Crystal & Symmetry & Method & Remark & ΔE$_{mix}$ vs. P-62m TaNb$_5$N$_6$ and P-62m TaV$_5$N$_6$ [meV atom⁻¹] \\
\hline
orthorhombic TaNbV$_4$N$_6$ & Amm2 & r2SCAN+rVV10 & doubtful: it includes the strain energy of another functional's geometry & 18.41 \\